First-principles data

According to r2SCAN+D3(BJ), the CuAl4 (11-20) surface [R-3m] (11.2 Å slab) has an electron work function of 4.24 eV.

According to r2SCAN+D3(BJ), a sheet of HfSbSe4 [C2/m] (1 layer) (remark: doubtful) has an electron work function of 5.72 eV.

According to vdW-DF3-opt1, a (110)-oriented film of CaY2Ru (approximately 10 Å thick, indexed in the unit cell of the ordered structure) has an electron work function of 3.26 eV.

According to r2SCAN meta-GGA, the Hf3SiC (110) surface [Cmcm] (13.0 Å slab) has an electron work function of 3.59 eV.

At the r2SCAN meta-GGA level, a (001)-oriented film of Ba3Au2Ge4 (thickness t ≈ 9 Å (ordered-cell indices), La substitution at the outermost Ba sites) shows an electron work function of 3.88 eV.

According to r2SCAN meta-GGA, a (101) film of EuAgSeF (about 11 Å thick) (remark: doubtful) has an electron work function of 3.74 eV.

According to HSE12, the La4InTe3 (100) surface [I4/mmm] (16.0 Å slab) has an electron work function of 3.06 eV.

According to r2SCAN+rVV10, P_{O} in a sheet of HPbOI (16.7% P-doped) (remark: doubtful) has an electron work function of 4.96 eV.

According to HSE12s, the La2RhSn4 (110) surface [Amm2] (8.1 Å slab) has an electron work function of 3.57 eV.

At the r2SCAN meta-GGA level, a (100) film of BaMnN3 (about 8 Å thick (on the ordered crystal's own axes), with Tc for the outermost Mn) shows an electron work function of 3.80 eV.

At the DFT (PBEsol) level, the Ag2CuZn3 (010) surface [Cmmm] (19.0 Å slab) shows an electron work function of 4.72 eV.

At the DFT-LDA level, the ScHfN2 (110) surface [P4/mmm] (9.0 Å slab) (remark: doubtful) shows an electron work function of 2.35 eV.

According to GAM, the RhCo4Pt3 (010) surface [C2/m] (6.6 Å slab) has an electron work function of 4.51 eV.

At the r2SCAN+SOC level, the Mg4HfAg5 (101) surface [P4/mmm] (12.5 Å slab) shows an electron work function of 3.86 eV.

At the DFT-LDA level, the Ti5ZnSb2 (101) surface [I4/mcm] (4.6 Å slab) shows an electron work function of 3.68 eV.

At the DFT (PBEsol) level, the (110) surface of Rh8Ni [I4/mmm] (22.5 Å film) shows an electron work function of 5.24 eV.

According to PBEsol+SOC, the Fe3Sn (111) surface [Pm-3m] (4.3 Å slab) has an electron work function of 4.59 eV.

According to DFT (PBEsol), the Sc6SiTe5 (010) surface [C2/m] (18.3 Å slab) has an electron work function of 3.42 eV.

According to r2SCAN+rVV10, the (110) surface of Ti2MnIn [P4/mmm] (6.4 Å film) has an electron work function of 4.65 eV.

At the vdW-DF2 level, a (100)-oriented film of Zr2ZnAl (approximately 11 Å in thickness, {110}-oriented with respect to the parent tetragonal axes) shows an electron work function of 4.06 eV.

According to r2SCAN+rVV10, the Ag2Al (001) surface [C2/c] (11.5 Å slab) has an electron work function of 4.72 eV.

At the TM level, a (010)-oriented film of HfAuN (thickness t ≈ 10 Å (ordered-cell indices), Cu substitution at the outermost Au sites) shows an electron work function of 3.53 eV.

At the r2SCAN meta-GGA level, the (001) surface of RuAl12 [Im-3] (7.5 Å film) shows an electron work function of 3.94 eV.

According to optB88-vdW, the HfZr2NbN4 (11-20) surface [R-3m] (8.0 Å slab) has an electron work function of 3.56 eV.

At the rVV10 level, an atomically thin sheet of ZrCl (zirconium(I) chloride) [P-3m1] (3-layer stack) shows an electron work function of 4.68 eV.

According to AM05, an atomically thin sheet of TaPdNiTe3 has an electron work function of 4.40 eV.

At the HSE06 hybrid DFT level, the Ag2Cu5 (100) surface [I4/mmm] (4.1 Å slab) (remark: doubtful) shows an electron work function of 4.11 eV.

At the r2SCAN+D3(BJ)-ATM level, the Y6GaTe5 (010) surface [C2/m] (19.2 Å slab) shows an electron work function of 2.88 eV.

According to HSE06 hybrid DFT, a (11-20)-oriented surface of Hf2N (dihafnium nitride) [P-3m1] (14.4 Å slab) has an electron work function of 3.10 eV.

According to MS-PBEl, the Y5AgIn4 (101) surface [P4/mmm] (10.5 Å slab) has an electron work function of 3.58 eV.

At the DFT (PBEsol) level, the (110) surface of MoPd2Ge3 [Pmc21] (10.0 Å film) shows an electron work function of 4.65 eV.

According to r2SCAN meta-GGA, the FeCo4Ni8 (100) surface [C2/m] (3.9 Å slab) has an electron work function of 4.31 eV.